Within LAK on r2SCAN geometries, 4H-SiC (P63mc) doped with germanium to 1.0×10²¹ cm⁻³ (2.08% of the carbon sites) (uncharged dopants in a regular array, each on a quasi-cubic site next to 4 silicon atoms, r2SCAN lattice as before doping, 3m symmetry at the dopant, SOC ignored) (remark: not checked against measurements; another form is close in energy, and other methods may prefer it) is found to have a host-band free-carrier density normalised to the dopant density of 0.00.
antipolar orthorhombic ZrO2 (Pbca) with 12.5 cat.% Gd, 6.25 cat.% Ti and charge-compensating oxygen vacancies (3.12% of O sites) (fully relaxed, single Zr26Gd4Ti2O62 SQS) was studied in HSE06 on r2SCAN+rVV10 geometries (remark: not checked against measurements; the polar phase is strongly distorted), where its energy referenced to the polar Pca21 structure equals 2.6 meV per formula unit.
Within DFT-HSE06, interstitial C in a stack of amorphous HfO2 between TiN(001) electrodes with 5.2 extra O per nm² (interface 1, outermost electrode plane, sheet density 8.6×10¹³ cm⁻²) (remark: one site in one model; includes another atom's leaving its site; includes a wider rearrangement of the stack; only its sign was checked against measurements) is found to have an electron Schottky barrier shift (positive if the effective work function rises) of -0.08 eV.
Within PBEsol on HSE06 geometries, the N_O–Cu_i pair in α-quartz silica (spin-1 center in the +2 charge state, symmetry close to C1) is found to have a total spin population on the Cu atoms of 0.64 electrons, a total spin population on the N atoms of 0.82 electrons, a total spin population on the O atoms of 0.53 electrons and a total spin population on the Si atoms of 0.01 electrons.
the gas-phase reaction ScCl3(PMe3) → ScCl3 + PMe3 was studied in PBE0-D3(BJ) (remark: not checked against measurements), where its bond dissociation enthalpy (BDE) at 298 K equals 158.0 kJ/mol and its reaction entropy ΔSr (298 K, 1 bar) equals 156 J/(mol K).
Within TASK on r2SCAN+rVV10 geometries, 2H-WS2 (P63/mmc) with Nb on 4.17% of the W sites (7.7×10²⁰ cm⁻³) (bulk layered crystal, periodic array of neutral dopants, at the undoped r2SCAN+rVV10 lattice, no spin-orbit coupling) (remark: the same calculation in HSE06 missed its lab check) is found to have an optical effective mass m*_opt (undoped host, rigid bands, same hole concentration) of 0.760 m₀ and an unscreened plasma frequency ħω_p (rigid-band model of the undoped host, same hole density) of 1.18 eV.
Within transition-state theory on r2SCAN+rVV10, the reaction Si2H6 → SiH2(SiH3)* + H* (opening one of the surface's Si-Si bonds) on Cl-capped silicon (100)-(2×1) surface, one Cl on each atom of the dimers (at a gas pressure of 10 Pa, in a 1.18 nm² simulation cell) (remark: this method missed its lab check on sticking probabilities; a higher saddle may lie on the way; a lower, reacted state exists; the product can fall back, so it assumes a further step that takes 1 s; with estimated vibrations) is found to have a log10(net TOF / s⁻¹) at 150 °C, without competing reactions of -23.1, a log10(net TOF / s⁻¹) at 250 °C, without competing reactions of -19.3, a log10(net TOF / s⁻¹) at 350 °C, without competing reactions of -18.1 and a log10(net TOF / s⁻¹) at 450 °C, without competing reactions of -17.4.
Within HSE06 on r2SCAN geometries, an O atom (bonded to 2 In, 1 Ga and 1 Zn; to 1 In, 1 Ga and 1 Zn without the defect; 3.16 Å from the defect) at interstitial H (charge -1; as a hydroxyl; nearest metals Zn at 2.5 Å, In at 2.7 Å, Ga at 2.7 Å, Ga at 2.9 Å and Ga at 3.0 Å) in amorphous In-Ga-Zn-O (In:Ga:Zn = 2:1:2) (remark: such values missed their lab check; a learned potential made the glass; it may ionize in a larger cell; metals trap two of the electrons, and in HSE06 such forms are almost never as stable as charge +1; includes a lasting rearrangement of the glass) is found to have a ¹⁷O NMR quadrupolar coupling parameter C_Q of -3.01 MHz.
the reaction Mo(NH2)Cl4* → MoCl4* + NH2* on Mo/N-terminated β-Mo2N(001) was studied in harmonic transition-state theory on r2SCAN+rVV10//rev-vdW-DF2 (remark: the same calculation in rev-vdW-DF2 missed its lab check on barriers; may include the slab's own magnetism), where its log10(kf/s⁻¹) at 200 °C equals 1.2, its log10(kf/s⁻¹) at 300 °C equals 3.3, its log10(kf/s⁻¹) at 400 °C equals 4.7 and its 300 °C reverse rate constant per site at unit coverages, log10(k/s⁻¹) equals -0.3.
the aqueous complexation reaction Ni(CH2N5)(H2O)5⁺ + CH2N5⁻ = Ni(CH2N5)2(H2O)4⁰ + H2O (ligand, in any protonation state: 5-aminotetrazolate) was studied in r2SCAN-D4/SMD//B3LYP-D4 with no outer waters (remark: the same calculation in ωB97M-V/SMD missed its lab check; the method's mean absolute error on like measurements is 8.8 log units), where its log10 of the complex formation constant at 25 °C equals 7.2.
Within r2SCAN+rVV10//rev-vdW-DF2, the reaction Ru(tmm)(CO)3* → Ru(CH2C(CH)CH2)(CO)3* + H* on Ru(0001) precovered with 10.1 H per nm² (1.59 nm² cell, tmm: trimethylenemethane) (remark: the same calculation in rev-vdW-DF2 missed its lab check on clean surfaces' barriers; the search may have missed a lower arrangement of the layer) is found to have a TS energy vs. gas-phase reactant of -3.00 eV and a ΔΔE_TS (covered − clean, each vs. gas phase) of 0.62 eV.
A Ga atom (bonded to 5 O at 1.84 to 2.27 Å) in amorphous InGaO_x (In/Ga = 1/2) (undefected host, quenched structure no. 1) was studied in r2SCAN with semicore states (remark: such values missed their lab check; a learned potential made the glass), where its ⁷¹Ga quadrupole coupling C_Q (eQV_zz/h) equals 17.1 MHz.